crystal & symmetry & system & theory & remark & result \\
\hline
TiNb3CN3 & Pm-3m & Si substituting for C, 1 in 4 & r²SCAN & - & D(E) averaged from about 0.4 eV below to about 0.4 eV above EF 0.431 states/eV per atom \\
tetragonal B2Co5Ti3 & P4/mbm, No. 127 & - & optPBE-vdW & - & D(E) averaged from about 0.4 eV below to about 0.4 eV above EF 0.710 states/eV per atom \\
Ti2GaN & P63/mmc & Sb substituting for Ti, 1 in 16 & r²SCAN & - & D(E) averaged from about 0.4 eV below to about 0.4 eV above EF 0.443 states/eV per atom \\
monoclinic Ir2NiSi2 & C2/m, No. 12 & - & WC & - & D(E) averaged from about 0.4 eV below to about 0.4 eV above EF 0.457 states/eV per atom \\
tetragonal O5Ti4 & I4/m, No. 87 & hydrogen replacing oxygen (HO) (4-fold site), 1 out of 20 & HISS & - & D(E) averaged from about 0.4 eV below to about 0.4 eV above EF 0.182 states/eV per atom \\
orthorhombic CaInZn & Pnma, No. 62 & silicon replacing indium (SiIn), 1 out of 8 & r²SCAN+D3(BJ) & - & D(E) averaged from about 0.4 eV below to about 0.4 eV above EF 0.369 states/eV per atom \\
LaY2Ag3 & P4/mmm & - & LDA & - & D(E) averaged from about 0.4 eV below to about 0.4 eV above EF 0.922 states/eV per atom \\
triclinic S7TaTeW3 & P1, No. 1 & neutral sulfur vacancy (VS) (site 5 of 7), 24-atom supercell & vdW-DF3-opt2 & - & D(E) averaged from about 0.4 eV below to about 0.4 eV above EF 0.302 states/eV per atom \\
PbSiGe16C2 & Pm & - & OFR2 & - & D(E) averaged from about 0.4 eV below to about 0.4 eV above EF 0.150 states/eV per atom \\
trigonal S7Ta2TeW2 & P3m1, No. 156 & vanadium replacing tungsten (next to 3 S and 3 Te), 1 out of 8 & SOGGA11 & doubtful: the cells may differ in a second way, such as a distortion that only some of them made, so their differences needn't come from the stated change & D(E) averaged from about 0.4 eV below to about 0.4 eV above EF 0.441 states/eV per atom \\
tetragonal Ge4HfNi2Zr & P4mm, No. 99 & yttrium replacing zirconium (YZr), 1 out of 4 & HSE06 & - & D(E) averaged from about 0.4 eV below to about 0.4 eV above EF 0.399 states/eV per atom \\
tetragonal Ge2Ni2PdRh & P4mm, No. 99 & neutral germanium vacancy (VGe) (next to 4 Ni, 1 Pd and 4 Rh), 24-atom supercell & r²SCAN+rVV10 & - & D(E) averaged from about 0.4 eV below to about 0.4 eV above EF 0.693 states/eV per atom \\
tetragonal CoGe4La2Pd3 & P4mm, No. 99 & yttrium replacing lanthanum (YLa) (18-fold site), 1 out of 8 & r²SCAN & - & D(E) averaged from about 0.4 eV below to about 0.4 eV above EF 0.606 states/eV per atom \\
monoclinic Ag2Ca3Ge4 & C2/m, No. 12 & - & HSE06 & - & D(E) averaged from about 0.4 eV below to about 0.4 eV above EF 0.282 states/eV per atom \\
orthorhombic As4CuGe3 & Pmn21, No. 31 & phosphorus replacing arsenic (PAs) (site 1 of 3), 1 out of 16 & vdW-DF2 & - & D(E) averaged from about 0.4 eV below to about 0.4 eV above EF 0.260 states/eV per atom \\
rhombohedral BiLa3O & R-3m, No. 166 & - & HSE06 & - & D(E) averaged from about 0.4 eV below to about 0.4 eV above EF 0.870 states/eV per atom \\
tetragonal FeIn5La & P4/mmm, No. 123 & mercury replacing indium (HgIn) (12-fold site), 1 out of 20 & r²SCAN & not the ground state & D(E) averaged from about 0.4 eV below to about 0.4 eV above EF 0.527 states/eV per atom; spin polarization around the Fermi energy -20.47 %; net spin magnetic moment per cell 8.451 μ_B; highest spin moment of any atom 2.545 μ_B \\
trigonal Al2C4Ta5Ti & P-3m1, No. 164 & vanadium replacing tantalum (site 2 of 3), 1 out of 20 & r²SCAN & - & D(E) averaged from about 0.4 eV below to about 0.4 eV above EF 0.254 states/eV per atom \\
orthorhombic Al3Zr2 & Fdd2, No. 43 & tin replacing aluminum (SnAl) (10-fold site), 1 out of 18 & r²SCAN+SOC & - & D(E) averaged from about 0.4 eV below to about 0.4 eV above EF 0.482 states/eV per atom \\
monoclinic LaPd6Te2 & Cm, No. 8 & neutral palladium on the tellurium site (PdTe) (5-fold site), 36-atom supercell & SOGGA & - & D(E) averaged from about 0.4 eV below to about 0.4 eV above EF 0.547 states/eV per atom \\
In6AsSb5 & P4mm & neutral Sb vacancy (site 1 of 5), 24-atom cell & rMS-RPBEl & - & D(E) averaged from about 0.4 eV below to about 0.4 eV above EF 0.434 states/eV per atom \\
orthorhombic Sc6SiZn5 & Cmmm, No. 65 & - & PBEsol & - & D(E) averaged from about 0.4 eV below to about 0.4 eV above EF 0.726 states/eV per atom \\
orthorhombic Ge2Ni2Pd4Si & Amm2, No. 38 & gold replacing palladium (AuPd) (site 1 of 3), 1 out of 16 & r²SCAN+rVV10+SOC & - & D(E) averaged from about 0.4 eV below to about 0.4 eV above EF 0.235 states/eV per atom \\
hexagonal AlC2Ta3 & P63/mmc, No. 194 & - & HISS & - & D(E) averaged from about 0.4 eV below to about 0.4 eV above EF 0.114 states/eV per atom \\
tetragonal BiMg2Pd & P4/mmm, No. 123 & - & r²SCAN & - & D(E) averaged from about 0.4 eV below to about 0.4 eV above EF 0.336 states/eV per atom \\
tetragonal Al4CoRh2 & P4/mmm, No. 123 & neutral aluminum vacancy (VAl), 28-atom supercell & HSE12 & - & D(E) averaged from about 0.4 eV below to about 0.4 eV above EF 0.205 states/eV per atom \\
cubic CrIr3 & Pm-3m, No. 221 & - & r²SCAN & doubtful: the average over energy may be far from the value at the Fermi level itself, and can even change the other way & D(E) averaged from about 0.4 eV below to about 0.4 eV above EF 0.667 states/eV per atom; spin polarization around the Fermi energy 36.84 % \\
triclinic C8Ta7V & P-1, No. 2 & silicon replacing carbon (Si_C) (site 4 of 4), 1 out of 16 & N12 & - & D(E) averaged from about 0.4 eV below to about 0.4 eV above EF 0.344 states/eV per atom \\
rhombohedral Ag3Mg4 & R-3, No. 148 & neutral silver vacancy (VAg), 28-atom supercell & vdW-DF-cx & doubtful & D(E) averaged from about 0.4 eV below to about 0.4 eV above EF 0.329 states/eV per atom \\
Au7Ag6 & R-3m & - & rMS-RPBEl & - & D(E) averaged from about 0.4 eV below to about 0.4 eV above EF 0.258 states/eV per atom \\
orthorhombic Au2Ca5Sn & Fmmm, No. 69 & - & HSE06 & - & D(E) averaged from about 0.4 eV below to about 0.4 eV above EF 0.483 states/eV per atom \\
Ti3Cr3CN5 & P3m1 & - & PBEsol & not the ground state & D(E) averaged from about 0.4 eV below to about 0.4 eV above EF 0.632 states/eV per atom; spin polarization around the Fermi energy 31.91 %; highest spin moment of any atom 2.003 μ_B \\